Computed values

Q: What does r2SCAN+rVV10 give for HfI4 adsorbed on a full inhibitor layer of butanethiol (bound by BuSH → C4H9S* + ½ H2; 6.1 per nm²), less one molecule per cell, on Cu (111), bare (1.48 nm² cell)?
A: The minimum I(molecule)–H(inhibitor) distance is 3.13 Å, the Hf height of the precursor above the pristine layer's top heavy atom is 2.0 Å and the Q_Bader(adsorbate) is 0.00 e.

Task: estimate the r2SCAN+rVV10 result for HfI4 adsorbed on a full inhibitor layer of acetic acid (bound by AcOH → C2H3O2* + ½ H2; 7.6 per nm²) on Ru (0001), bare (1.57 nm² cell).
Answer: minimum I(molecule)–H(inhibitor) distance 3.24 Å, Hf height of the precursor above the pristine layer's top heavy atom 4.2 Å and Q_Bader(adsorbate) -0.06 e